Calculated properties

compound & symmetry & case & functional & remark & result \\
\hline
MnRhPtSn & F-43m & - & PET-OMat-S (machine-learned potential) & - & volume 16 Å^3/atom \\
MgRuGa & I4mm & - & HSE06 & - & θ_D^el 405.7 K \\
ordered Mg0.5Cd0.25Zn0.25O & P4mm & -1.5% equibiaxial strain in (001) & BLYP & doubtful: it relaxed to a cell whose proportions differ from the given one's by over 8% & volume 12 Å^3/atom \\
MgZnBe2Se4 & I-4 & - & r²SCAN & - & formation energy per atom -1.0 eV per atom \\